Within HSE06, a neutral Pd antisite on the Bi site in CaPd₃Bi intermetallic in Imma, orthorhombic (30-atom cell, from the pure elements) (remark: doubtful: it includes the strain energy of another functional's geometry) is found to have a defect formation energy of 0.8 eV.

Pb substituting for Ga in LaGa3 in P63/mmc (1 in 18) was studied in r²SCAN, where its lattice constant a equals 6.679 Å, its lattice constant c equals 4.583 Å, its mean distance from the doped site to its 6 nearest neighbours equals 2.933 Å and its change in volume per atom equals 2.151 %.

Within HSE06, Cd2Zn4S3Se3 in Cm is found to have a calculated band gap of 2.2 eV.

hafnium titanium sulfide (HfTiS₄) in P2₁/m, monoclinic was studied in HSE06+D3(BJ), where its calculated widest gap near the Fermi level equals 1.151 eV and its calculated gap between filled and empty levels equals 1.151 eV.